Computed values

HSE06-D3(BJ)//r2SCAN+rVV10 run on (101) surface of α-cristobalite SiO₂ at a coverage of 4.9 NH₂ nm⁻², reaction N-H* + Hf(NEtMe)4 → N-Hf(NEtMe)3* + HNEtMe (Hf(NEtMe)4 = tetrakis(ethylmethylamido)hafnium), 1.63 nm² surface unit cell (remark: not checked against measurements; the slab has a lower form; the surface is metastable, as it has a lower form) finished: E(adsorbed products) − E(separated reactants) = -1.25 eV, reaction energy including product desorption, relative to the separated reactants = -0.86 eV, ΔE_des (gaseous product) = 0.39 eV
optB88-vdW//r2SCAN+rVV10 run on a-HfO₂ with an OH site density of 6.7 sites/nm², reaction O-H* + HfCl4 → O-HfCl3* + HCl at a full inhibitor layer of pivalic acid (bound by tBuCOOH + OH* → C5H9O2* + H2O; 3.3 per nm²), 1.19 nm² surface unit cell (remark: not checked against measurements; one patch of a glass that a learned potential made; the inhibitors move aside, over an unknown barrier) finished: E(adsorbed products) − E(separated reactants) = -0.91 eV, reaction energy including product desorption, relative to the separated reactants = -0.21 eV
optB88-vdW//r2SCAN+rVV10 run on clean Mo(110), reaction MoCl5 → MoCl4* + Cl* at a full inhibitor layer of phenylphosphonic acid (bound by PhPO3H2 → PC6H6O3* + ½ H2; 2.0 per nm²), 1.54 nm² surface unit cell (remark: not checked against measurements; other bonds change too; the inhibitors move aside, over an unknown barrier) finished: E(adsorbed products) − E(separated reactants) = -3.35 eV
optB88-vdW//r2SCAN+rVV10 run on Si(100)-(2×1), with one NH2 and one H on each dimer, and every NH2 on the same side of the row, reaction [C4H9S]* + MoCl5 → Cl* + [C4H9S]MoCl4 at a full inhibitor layer of butanethiol (bound by BuSH + NH2* → C4H9S* + NH3; 3.4 per nm²), less one molecule per cell,, 1.18 nm² cell (remark: not checked against measurements) finished: E(adsorbed products) − E(separated reactants) = -1.55 eV, reaction energy including product desorption, relative to the separated reactants = -0.24 eV
rev-vdW-DF2//r2SCAN+rVV10 run on amorphous Si₃N₄ with F and NH surface densities of 4.3 and 4.3 nm⁻², respectively, reaction F* + Hf(OtBu)4 → OtBu* + HfF(OtBu)3 (Hf(OtBu)4 = tetrakis(tert-butoxo)hafnium), 1.16 nm² surface unit cell (remark: not checked against measurements; its edge-sharing tetrahedra may be unusually reactive; one patch of a glass that a learned potential made; the slab has a lower form) finished: E(adsorbed products) − E(separated reactants) = -1.39 eV, reaction energy including product desorption, relative to the separated reactants = -0.30 eV, ΔE_des (gaseous product) = 1.08 eV
optB88-vdW//r2SCAN+rVV10 run on clean (100)-oriented TiN surface, reaction MoCl5 → MoCl4* + Cl* at a full inhibitor layer of 1,3-diisopropylimidazol-2-ylidene (bound by IiPr → C9H15N2* + ½ H2; 1.7 per nm²), 1.78 nm² surface unit cell (remark: not checked against measurements; its electronic state is in doubt) finished: E(adsorbed products) − E(separated reactants) = -3.02 eV
RPBE//r2SCAN+rVV10 run on clean W(110), reaction C2H6Si* → CH3* + CH3Si* at a full inhibitor layer of dichlorodimethylsilane (bound by SiMe2Cl2 → SiC2H6* + 2 Cl*; 2.0 per nm²), 1.48 nm² surface unit cell (remark: r2SCAN+rVV10 missed its lab check on layers' densities and losses; other bonds change too; the products may lie far above their lowest places) finished: reaction energy excluding product desorption = -0.02 eV
RPBE//r2SCAN+rVV10 run on clean Ru(0001), reaction C12H28NSi* → CH2* + C11H26NSi* at a full inhibitor layer of (dimethylamino)dimethyl(octyl)silane (bound by SiMe2(nOct)(NMe2) → SiC12H28N* + ½ H2; 1.9 per nm²), 1.57 nm² surface unit cell (remark: r2SCAN+rVV10 missed its lab check on layers' densities and losses; some of the layer's molecules broke further as it was packed; the products may lie far above their lowest places; the reference surface relaxed to a lower form) finished: reaction energy excluding product desorption = 0.14 eV
rev-vdW-DF2//r2SCAN+rVV10 run on native oxide of tungsten, modeled as amorphous WO₃ with 4.1 OH per nm², reaction Mo(cht)(CO)3 → C10H7MoO3* + H* (by C-H scission; Mo(cht)(CO)3 = tricarbonyl(cycloheptatriene)molybdenum), 1.46 nm² surface unit cell (remark: not checked against measurements; one patch of a glass that a learned potential made) finished: E(adsorbed products) − E(separated reactants) = 0.34 eV
optB88-vdW//r2SCAN+rVV10 run on clean Cu(111), reaction C2H2N3* + H2 → triazole + H* at a full inhibitor layer of 1,2,4-triazole (bound by triazole → C2H2N3* + ½ H2; 5.4 per nm²), 1.48 nm² surface unit cell (remark: r2SCAN+rVV10 missed its lab check on layers' densities and losses) finished: E(adsorbed products) − E(separated reactants) = -0.01 eV, reaction energy including product desorption, relative to the separated reactants = 0.58 eV, ΔE_des (gaseous product) = 0.59 eV
optB88-vdW//r2SCAN+rVV10 run on clean Pt(111), reaction Ru(tmm)(CO)3 → Ru(tmm)(CO)3* (between the inhibitors; Ru(tmm)(CO)3 = tricarbonyl(trimethylenemethane)ruthenium) at a full inhibitor layer of pyridine (bound by pyridine → C5H4N* + ½ H2; 4.2 per nm²), less one molecule per cell,, 1.67 nm² surface unit cell (remark: not checked against measurements; the inhibitors move aside, over an unknown barrier) finished: E(adsorbed products) − E(separated reactants) = -1.43 eV
HSE06-D3(BJ)//r2SCAN+rVV10 run on amorphous Ta₂O₅ carrying chemisorbed O-Mo(PhEt)(PhEt·H)* (from Mo(PhEt)2 + O-H*, H added to one PhEt), 4.7 OH per nm², reaction Mo(PhEt)(PhEt·H)* + H2 → MoH(PhEt)(PhEt·H)* + H* (with that H on an atom that held the fragment), 1.27 nm² surface unit cell (remark: not checked against measurements; one patch of a glass that a learned potential made; the precursor's own reaction is doubtful; the reference surface isn't in its lowest form; the slab has a lower form; the surface rearranged as it relaxed) finished: E(adsorbed products) − E(separated reactants) = 0.91 eV